Computed values

With r2SCAN meta-GGA, we obtain for LiSrIn$_4$ (Cmcm) a density of 6.00 g/cm³, an energy above the lowest-energy combination of other phases of 59 meV atom⁻¹, a cohesive energy (E$_{coh}$) of 2.56 eV per atom and a DOS(E$_F$) of 0.32 per eV per atom. Calculations on ordered CdTe$_{0.25}$Se$_{0.75}$ (P-43m) with B3LYP yield an optical permittivity ε$_{opt}$ of 6.74, a frequency of the lowest-lying optic mode at the zone centre of 45 1/cm and an ω$_{max}$(Γ) with LO–TO splitting of 186 1/cm. Calculations on Zr$_4$CoAl (P4/mcc) (ISPIN = 1) with r2SCAN meta-GGA yield a heat of formation of -0.2 eV per atom. With r2SCAN+rVV10, we obtain for Ac3Mg2Zn9 (Immm) a density of 7.31 g/cm³, an energy above the lowest-energy combination of other phases of 15 meV atom⁻¹, a cohesive energy (E$_{coh}$) of 2.44 eV per atom and a DOS(E$_F$) of 0.55 per eV per atom. With Boltzmann equation in r2SCAN+rVV10, we obtain for kyanite (Al$_2$SiO$_5$) (P-1) a coherence fraction κ$_C$/(κ$_P$ + κ$_C$) at 300 K from r2SCAN BTE calculations of 3.17 %, a r2SCAN Boltzmann-transport lattice thermal conductivity anisotropy (highest/lowest direction) at 300 K of 1.24, a lattice thermal conductivity along the least conductive direction at 300 K (BTE, r2SCAN) of 23.49 W m-1 K-1, a r2SCAN BTE mode-averaged phonon linewidth normalized by frequency at 300 K of 0.72 % and a mean phonon thermal conductivity κ$_{ph}$ at 300 K calculated using r2SCAN with van der Waals corrections of 25.5 W m-1 K-1. Experiment gives it a thermal conductivity of 14.16 W/(m K) (kyanite, 293 K). With r2SCAN meta-GGA, we obtain for a (100) slab of YMn4Ga4Al4 (I4/mmm) a specific surface energy of 1.3 J m⁻². Calculations on MgHg2O3 (Cmc21) (temperature: 300) with HSE06 hybrid DFT yield a κ$_{ph}$ at 300 K along the most thermally conductive direction, from the BTE at the HSE06 level of 1.11 W m-1 K-1, an isotropic average of κ$_l$ at 300 K in the absence of isotopic disorder (HSE06 Boltzmann transport calculation) of 0.90 W m-1 K-1, a 4-phonon scattering normalised by total scattering for heat-transporting modes at 300 K (phonon Boltzmann equation, HSE06 hybrid DFT) of 21.5 %, a Λ at κ$_{cum}$/κ$_L$ = 0.5 (HSE06 phonon BTE, 300 K) of 2.6 nm, a lattice thermal conductivity κ$_a$ at 300 K (Boltzmann transport, HSE06 hybrid functional) of 0.74 W m-1 K-1 and a lattice thermal conductivity κ$_b$ at 300 K from HSE06 BTE calculations of 0.84 W m-1 K-1. With r2SCAN meta-GGA, we obtain for Co$_5$Ga (P-62m) a heat of formation of 0.0 eV per atom. Calculations on Bi$_{10}$Te$_3$ (R-3m) (temperature: 300) with Boltzmann equation in PET-MAD, on a structure that the potential relaxed and DFT didn't yield a MLIP-predicted mean relative line width of the phonon modes at 300 K from the Peierls-Boltzmann equation of 2.14 %, an off-diagonal fraction κ$_{OD}$/κ$_L$ at 300 K (phonon Boltzmann transport, MLFF) of 10.60 %, a four-phonon scattering fraction for heat-carrying phonons at 300 K (BTE, MLIP) of 28.5 % and a MFP below which phonons contribute 50% of κ$_{lat}$ at 300 K (ML potential, BTE) of 12.5 nm. Calculations on the (11-21) Ca$_3$CrS$_5$ surface (P6$_3$/mcm) with r2SCAN meta-GGA (remark: perhaps lowered by a distortion) yield a specific surface energy of 0.7 J m⁻². Calculations on InSiSe3 (P-31m) (temperature: 300, mass of: Se, mass: 127.6) with Boltzmann equation in r2SCAN+rVV10, with Se's mass set to 127.6 yield a wave-like tunneling fraction of the lattice thermal conductivity at 300 K from the Boltzmann transport equation in r2SCAN with the mass of one element altered of 3.77 %, a r2SCAN BTE 4ph share of heat-carrying phonon scattering at T = 300 K with mass substitution on one element of 5.8 %, a mean free path above which phonons carry half of the heat at 300 K (Boltzmann transport equation, r²SCAN, altered mass for one element) of 50.2 nm, a κ$_L$ along a at 300 K (BTE, r2SCAN, one element's mass modified) of 4.47 W m-1 K-1, a b-axis lattice thermal conductivity at 300 K (BTE, r2SCAN) with the atomic mass of one element changed of 4.47 W m-1 K-1 and a c-axis lattice thermal conductivity at 300 K from the Boltzmann transport equation in r2SCAN with the atomic mass of one element altered of 1.29 W m-1 K-1. Calculations on Mg$_6$GaGe$_2$ (Immm) (wavelength: 1240, thickness: 10) with r2SCAN+rVV10, from the optical spectrum yield an intraband plasma frequency of 3.31 eV. Calculations on Cu2GaAlO4 (P-3m1) with r2SCAN meta-GGA yield a κ$_L$ along the highest-κ direction at 300 K (r2SCAN, BTE) of 52.48 W m-1 K-1 and a lattice thermal conductivity enhancement on isotopic purification at 300 K (r2SCAN) of 1.6 %. With r2SCAN+rVV10, we obtain for TcIn (I4/mmm) a modulus of rigidity of 59 GPa and an elastic modulus of 154 GPa. With r2SCAN with the gap of HSE06, with independent particles, we obtain for orthorhombic barium silicide (Pnma) a largest principal value of the long-wavelength refractive index n$_∞$ of 3.40 and a single-oscillator energy E$_0$ of 3.0 eV. Calculations on Ca$_2$BeN$_2$ (I4/mmm) with HSE06 hybrid DFT yield a calculated E$_g$ (direct) of 2.08 eV. Calculations on Ta$_5$W$_{11}$ (Pm) with r2SCAN meta-GGA yield a modulus of rigidity of 123 GPa and an elastic modulus of 322 GPa. Calculations on LuInO$_3$ (P6$_3$cm) with HSE06 hybrid DFT yield a net spin moment of 0.0 μB per atom. With HSE06 hybrid DFT, we obtain for K3NdSb2O6 (P-3) (temperature: 300) a HSE06 lattice thermal conductivity κ$_{lat}$ in the c direction at 300 K from the phonon Boltzmann equation of 0.69 W m-1 K-1. With Meep, on r2SCAN with the gap of HSE06, we obtain for Sm$_6$OsO$_{12}$ (R-3) a wire-grid PER at 365 nm of 4.3 dB and an optical transmission through the wire-grid polarizer (WGP) at 365 nm of 86 %. Calculations on Mo$_3$Ir (Pm-3n) with r2SCAN meta-GGA yield a transport spin polarisation P$_t$ (negative for minority spin) of 0.00 %, a min. plasma freq. over all directions of 4.32 eV, an ω$_p$ (maximum over directions) of 4.32 eV, a ρλ product of 9.4 10⁻¹⁶ Ω m², a (ρλ)_min (best transport axis) of 9.4 10⁻¹⁶ Ω m² and a ρ$_{0λ}$ along the worst transport axis of 9.4 10⁻¹⁶ Ω m². With r2SCAN meta-GGA, we obtain for Ca$_3$AgSn$_3$ (C2/m) a calculated band-gap energy of 0.0 eV. With r2SCAN meta-GGA, we obtain for Hf$_3$PtN (Cmcm) (remark: without scattering by electrons; metallic, and in good metals electrons carry most of the heat; the lattice part leaves out scattering by electrons, so may be too high) a κ$_L$ along a at 300 K (BTE, r2SCAN) of 7.00 W m-1 K-1, a r2SCAN lattice thermal conductivity κ$_L$ in the b direction at 300 K from the phonon Boltzmann equation of 4.16 W m-1 K-1, a c-axis phonon thermal conductivity κ$_{ph}$ at T = 300 K (Boltzmann transport equation, r²SCAN meta-GGA) of 6.44 W m-1 K-1, an isotope-pure κ$_{ph}$ at T = 300 K, averaged over directions (BTE, r2SCAN) of 5.93 W m-1 K-1 and a κ$_L$ along the highest-κ direction at 300 K (r2SCAN, BTE) of 7.00 W m-1 K-1. With HSE06 hybrid DFT, we obtain for KAgO (I4/mmm) a heat of formation of -0.8 eV per atom.